DFT results

crystal & case & theory & remark & result \\
\hline
β-Si3N4(0001) with 6.0 NH2 and 6.0 NH per nm² & reaction N-H* + SiMe3(NHSiMe3) → N-SiMe2(NHSiMe3)* + CH4 (first ligand exchange), 1.50 nm² cell & transition-state theory on HSE06-D3(BJ)//r²SCAN+rVV10 with a CCSD(T) cluster correction & r2SCAN+rVV10 missed its lab check on barriers & common logarithm of the rate coefficient in s⁻¹ for reaction from the adsorbed state at T = 100 °C -19.8; common logarithm of the rate coefficient in s⁻¹ for reaction from the adsorbed state at T = 200 °C -13.2; common logarithm of the rate coefficient in s⁻¹ for reaction from the adsorbed state at T = 300 °C -8.9; common logarithm of the rate coefficient in s⁻¹ for reaction from the adsorbed state at T = 400 °C -5.9 \\
reaction IrH(PF3)4(g) + 2 SiH2I2(g) → IrSi(s) + SiI4(g) + 4 PF3(g) + 5/2 H2(g) & - & ωB97M-V with measured sublimation enthalpies and rev-vdW-DF2's formation energy of the solid & this method missed its lab check & heat of reaction at 298 K (ΔH) 0.95 eV \\
clean (0001) surface of ruthenium & N atom (bonded to 2 C, and to Ru of the surface) of intact adsorbed imidazole, coverage 0.99 per nm² & RPBE ΔSCF on r²SCAN+rVV10 geometries & not checked against measurements & core-level N 1s binding-energy shift (relative to N bonded to 2 C in gaseous imidazole, after adding the adsorbate-free surface's work function) -1.26 eV \\
zinc blende AlN co-doped with 16.7% Sr and 16.7% Sn on the cation sites & stress-free, one quasi-random Al32Sr8Sn8N48 cell & r²SCAN+rVV10 & - & average effective coordination number of N 3.4; mean bond length of nitrogen atoms 1.945 Å \\